{"formula": "MgNb2S6", "sg": "C2/m", "case": "on the lattice of MgV2S6", "xc": "DFT (PBEsol)", "mean distance to the nearest neighbour [Å]": 2.276, "mean distance from the Nb site to its 5 nearest neighbours [Å]": 2.350}
{"formula": "W2Nb", "sg": "Cmmm", "case": "on the lattice of W2Re", "xc": "r2SCAN meta-GGA", "mean distance to the nearest neighbour [Å]": 2.709, "mean distance from the Nb site to its 8 nearest neighbours [Å]": 2.727}
{"formula": "wurtzite ZnSe", "sg": "No. 186", "case": "applied [11-20]–[1-100] shear of +3.6%", "xc": "r2SCAN meta-GGA", "mean distance to the nearest neighbour [Å]": 2.444, "shortest distance from Se to its first shell of neighbours [Å]": 2.444, "longest distance from Se to its first shell of neighbours [Å]": 2.463}
{"formula": "orthorhombic Cr2Ir", "sg": "No. 63", "case": "applied [100]–[010] shear of +1.12%", "xc": "r2SCAN meta-GGA", "mean distance to the nearest neighbour [Å]": 2.541, "shortest distance from Cr to its first shell of neighbours [Å]": 2.483, "longest distance from Cr to its first shell of neighbours [Å]": 2.752}
{"formula": "Y2In3Ga3N8", "sg": "P3m1", "case": "on the lattice of Sc2In3Ga3N8", "xc": "r2SCAN meta-GGA", "mean distance to the nearest neighbour [Å]": 2.020, "mean distance from the Y site to its 4 nearest neighbours [Å]": 2.159}
{"formula": "1T-PtS2", "case": "applied [1-100]–[0001] shear of +3.38%", "xc": "HSE06+D3", "mean distance to the nearest neighbour [Å]": 2.369, "shortest distance from S to its first shell of neighbours [Å]": 2.369, "longest distance from S to its first shell of neighbours [Å]": 2.373}
{"formula": "trigonal SrCoO6Br", "sg": "No. 149", "case": "at the lattice parameters of SrCoO6I", "xc": "HSE06 hybrid DFT", "mean distance to the nearest neighbour [Å]": 1.897, "mean distance from the Br site to its 6 nearest neighbours [Å]": 1.798}
{"formula": "tetragonal AlBAs2", "sg": "No. 115", "case": "at the lattice parameters of AlBP2", "xc": "DFT (PBEsol)", "mean distance to the nearest neighbour [Å]": 2.112, "mean distance from the As site to its 2 nearest neighbours [Å]": 2.049}
{"formula": "tetragonal CaBiO2I", "sg": "No. 107", "case": "at the lattice parameters of PbBiO2I", "xc": "HSE06 hybrid DFT", "mean distance to the nearest neighbour [Å]": 2.514, "mean distance from the Ca site to its 4 nearest neighbours [Å]": 2.327}
{"formula": "Au3Ag2In", "sg": "P-6m2", "case": "+0.75% shear strain between [11-20] and [0001]", "xc": "r2SCAN meta-GGA", "mean distance to the nearest neighbour [Å]": 2.889, "shortest distance from In to its first shell of neighbours [Å]": 2.969, "longest distance from In to its first shell of neighbours [Å]": 3.003}
{"formula": "cubic ScNiBi", "sg": "No. 216", "case": "at the lattice parameters of YNiBi", "xc": "DFT (PBEsol)", "mean distance to the nearest neighbour [Å]": 2.767, "mean distance from the Sc site to its 4 nearest neighbours [Å]": 2.767}
{"formula": "tetragonal Na2AlGaS4", "sg": "No. 121", "case": "at the lattice parameters of Na2AlGaSe4", "xc": "r2SCAN meta-GGA", "mean distance to the nearest neighbour [Å]": 2.530, "mean distance from the S site to its 2 nearest neighbours [Å]": 2.321}